Computed values

1. ZrPtSSe3 (P3m1), neutral S-on-Se antisite (site 2 of 3), 24-atom cell: DFT-LDA D(E) averaged from about 0.4 eV below to about 0.4 eV above E$_{F}$ 0.145 states/eV per atom
2. Rh$_{3}$Pt$_{5}$ (I4/mmm): r²SCAN D(E) averaged from about 0.4 eV below to about 0.4 eV above E$_{F}$ 1.542 states/eV per atom
3. Hf5Zr2N7 (Immm): GGA-PBE D(E) averaged from about 0.4 eV below to about 0.4 eV above E$_{F}$ 0.309 states/eV per atom
4. Zn$_{4}$HgAs$_{3}$ (P4/mmm), neutral mercury self-interstitial, supercell size: 32 atoms: WC D(E) averaged from about 0.4 eV below to about 0.4 eV above E$_{F}$ 0.245 states/eV per atom
5. NiCo$_{3}$O$_{6}$ (R3): GGA-PBEsol D(E) averaged from about 0.4 eV below to about 0.4 eV above E$_{F}$ 0.525 states/eV per atom, electron spin polarization in an energy window around E$_{F}$ 28.78 %, largest on-site spin moment 0.698 μ_B
6. Fe2PtNi9 (P4/mmm), Cu substituting for Ni (site 1 of 4), 11.1% Cu: GGA-PBEsol D(E) averaged from about 0.4 eV below to about 0.4 eV above E$_{F}$ 1.063 states/eV per atom, electron spin polarization in an energy window around E$_{F}$ -49.26 %, total spin moment per cell 10.25 μ_B, largest on-site spin moment 2.803 μ_B
7. Al$_{6}$NbTi (Cmmm), substitutional tin on the aluminum site (site 2 of 3), x_Sn = 2.78%: r²SCAN D(E) averaged from about 0.4 eV below to about 0.4 eV above E$_{F}$ 0.290 states/eV per atom
8. LiAg3 (Pm-3m): GGA-PBEsol (remark: doubtful) D(E) averaged from about 0.4 eV below to about 0.4 eV above E$_{F}$ 0.315 states/eV per atom